With r2SCAN, we obtain for monoclinic K2 S4 Zn1 Zr1 (Cm, no. 8) a formation energy of -1.5 eV per atom.
With r2SCAN+U, we obtain for orthorhombic lithium copper vanadate a formation energy of -2.0 eV per atom.
Calculations on Ba2GeSi7O18 (P1) with r2SCAN yield a net magnetic moment of 0.0 μB per atom.
Calculations on monoclinic Be1 O9 Si4 (Cc, no. 9) with HSE06 yield a formation energy of -2.9 eV per atom.
Calculations on tetragonal Ta2 Tl1 Zr1 (P4/nmm, no. 129) with r2SCAN yield a net magnetic moment of 0.0 μB per atom.
Calculations on rhombohedral Li1 O6 Sb1 Te1 (R3, no. 146) with r2SCAN yield a density of 5.92 g/cm³ and a cohesive energy of 4.03 eV/atom.
When SnO2 (P42/mnm) is measured, the formation enthalpy is -580.8 kJ/mol (298 K, combustion calorimetry). Calculations on tetragonal rutile tin(IV) oxide with r2SCAN+rVV10 yield a formation energy of -2.0 eV per atom.
With r2SCAN, we obtain for a neutral O vacancy (VO) in orthorhombic O4 Sc2 Y1 (Pnma, no. 62) a change of the net moment by a vacancy of 0.01 μB.